First-principles data

According to HSE12s+SOC, WTaGe2Si2 (110) in P4/mmm, no. 123 (d_slab = 4.6 Å) has a workfunction of 4.54 eV.
According to GGA-PBEsol, Na substituting for Ca in CaCl2 in P42/mnm (1 in 8) has a theoretical max. energy gap near EF of 5.377 eV and a theoretical HOMO-LUMO energy gap ΔEHL of 0.000 eV. When undoped CaCl2 (Pnnm) is measured, the band gap is 10.5 eV (single crystal, XPS and quantum yield).
At the r2SCAN meta-GGA level, Hg2CdSeTe2 (100) in Imm2, no. 44 (d_slab = 6.8 Å) shows a mean NN distance of 2.719 Å, a geometric slab thickness excluding atomic radii of 5.086 Å and a smallest interatomic separation of 2.610 Å.
At the HSE06 hybrid DFT level, Bi2LuO4I in P4/mmm, no. 123 shows a theoretical max. energy gap near EF of 2.236 eV and a theoretical HOMO-LUMO energy gap ΔEHL of 2.236 eV.
At the HSE06 hybrid DFT level, SnMg3Se4 (100) in I-42m, no. 121 (d_slab = 6.1 Å) (remark: doubtful: it includes the strain energy of another functional's geometry) shows a surface energy γ of 0.64 J/m².
At the GGA-PBEsol level, CuAg2Mg (100) in I-4m2, no. 119 (d_slab = 5.9 Å) shows a workfunction of 4.13 eV.
At the GGA-PBEsol level, ScBiSe3 in P21/m shows a theoretical minimum direct energy gap of 1.023 eV.
According to vdW-DF3-opt1, a lithium substitutional on bismuth in BiLa2O2 in I4/mmm, no. 139 (on 1 of 5 sublattice sites) has a DOS near EF (about ±0.4 eV) of 0.184 states/eV per atom.
At the HSE06 hybrid DFT level, a cadmium substitutional on aluminum (5-fold site) in Al3Zn4AuLa2 in P-4m2, no. 115 (on 1 of 12 sublattice sites) shows a DOS near EF (about ±0.4 eV) of 0.402 states/eV per atom.
At the GGA-PBEsol level, Rh5HfY4 in P4/mmm, no. 123 shows a bulk modulus K of 132 GPa.
According to HSE06 hybrid DFT, neutral interstitial chlorine in TlScNa2Cl6 in R3, no. 146 (vs. pure elements, 40 atoms/cell) (remark: doubtful: it includes the strain energy of another functional's geometry) has a formation energy of 0.90 eV.
At the rev-vdW-DF2 level, ZnMg5 (110) in P4/mmm, no. 123 (d_slab = 8.9 Å) shows a theoretical energy gap of 0.00 eV.
According to HSE12, the (010) surface of V4NiGa in Cmmm (12.4 Å film) has a DOS near EF (about ±0.2 eV) of 0.564 states/eV per atom.
According to GGA-PBEsol, Co3Nb in P3m1, no. 156 (remark: not the ground state) has a DOS near EF (about ±0.4 eV) of 1.421 states/eV per atom, a spin polarization around the Fermi energy of -15.53 % and a largest atomic spin magnetic moment of 1.095 μ_B.
According to HSE06 hybrid DFT, Fe substituting for In in chalcopyrite CuInS2 in I-42d (1 in 8) has a theoretical max. energy gap near EF of 1.243 eV, a theoretical HOMO-LUMO energy gap ΔEHL of 1.243 eV, a total magnetization of the cell of 5 μ_B and a largest atomic spin magnetic moment of 3.872 μ_B. In the lab, undoped CuInS2 (I-42d) shows a band gap of 1.56 eV.
According to DFT-LDA, AuCoHf2 (100) in P21/m, no. 11 (d_slab = 10.0 Å) (remark: doubtful: it includes the strain energy of another functional's geometry) has a surface energy γ of 2.19 J/m².
According to HSE06 hybrid DFT, the (010) surface of TlCNS in Pbcm (6.7 Å film) has a theoretical energy gap of 3.18 eV.
According to HSE06 hybrid DFT, MnS5F in P1, no. 1 (remark: doubtful: it includes the strain energy of another functional's geometry) has an E_f of -0.42 eV per atom.
According to PBEsol+DMFT, V3TeSe in Cmcm, no. 63 has a largest lasting magnetic moment of any d shell in the paramagnetic regime of 0.270 μ_B, a largest unscreened (instantaneous) d-shell local moment of 1.925 μ_B and a quasiparticle mass enhancement 1/Z of 1.305.
At the r2SCAN meta-GGA level, a manganese substitutional on scandium in rock-salt scandium monosulphide (on 1 of 16 sublattice sites) shows a unit-cell parameter a of 5.209 Å, a mean dopant-site bond length (CN = 6) of 2.572 Å and an atomic volume change ΔΩ/Ω0 of -0.039 %.
At the HSE06 hybrid DFT level, Bi substituting for Pt in a sheet of HfSnPtS6 (1 in 4) (remark: doubtful) shows a total magnetization of the cell of 1 μ_B.
According to revTPSS, SnTiS4 (110) in Imma, no. 74 (d_slab = 10.0 Å) (remark: doubtful: it includes the strain energy of another functional's geometry) has a surface energy γ of 0.30 J/m².
At the DFT-LDA level, an iron substitutional on iridium in Pt2Ir in P-3m1, no. 164 (on 1 of 9 sublattice sites) (remark: doubtful: it includes the strain energy of another functional's geometry) shows a substitutional energy of -0.50 eV.
According to TM, InSn2Ni3 in Cmcm, no. 63 (remark: doubtful: it includes the strain energy of another functional's geometry) has an E_f of -0.24 eV per atom.
According to r2SCAN meta-GGA, a film, in (010) orientation, of Zn5Pd (approximately 12 Å thick, with In on the outermost Zn sites) has a workfunction of 3.90 eV.
According to BLYP, Rh2B in Pnnm, no. 58 (remark: doubtful: it includes the strain energy of another functional's geometry) has an E_f of -0.21 eV per atom.
At the HSE06 hybrid DFT level, the (110) surface of Mg2Y2Cu in Ibam (11.5 Å film) shows a theoretical energy gap of 0.00 eV.
At the GGA-PBEsol level, InZnHf4C2 (11-20) in P-6m2, no. 187 (d_slab = 8.2 Å) shows a workfunction of 3.29 eV.
According to PET-OMat-S (machine-learned potential), RhCo3Sb8 in P1, no. 1 has a cell volume per atom of 21.0 Å³/atom.
At the r2SCAN meta-GGA level, V3TiO6 in R3, no. 146 shows an E_f of -2.84 eV per atom.
According to r2SCAN meta-GGA, a neutral Pd vacancy (5-fold site) in Pd5Sn7 in I4mm (36-atom cell, Sn-rich) has a formation energy of 0.35 eV.
At the GGA-PBEsol level, a two-dimensional (2D) nanosheet of TaHfS2Te2 shows a theoretical energy gap of 0.00 eV.